Calculated properties

- (101) face of α-cristobalite (SiO2) bearing 4.9 single silanols (≡Si–OH) per square nanometre, reaction Si-O-H* + GaMe3 → Si-O-GaMe2* + CH4 (next cycle's ligand exchange; following O-H* + SiCl4 → O-SiCl3* + HCl and then O-SiCl3* + H2O → O-SiCl2(OH)* + HCl and then O-SiCl2(OH)* + H2O → O-SiCl(OH)2* + HCl and then O-SiCl(OH)2* + H2O → O-Si(OH)3* + HCl; the grafted Si is bonded to one O of the surface), 1.63 nm² surface cell: HSE06-D3(BJ)//r²SCAN+rVV10 (remark: r2SCAN+rVV10 missed its lab check on barriers) activation barrier (from the adsorbed state) 0.80 eV, transition-state energy (relative to the separated reactants) -0.05 eV, reverse barrier (from the adsorbed products) 1.52 eV, overall barrier (largest rise from any state to a later one, desorption included) 0.80 eV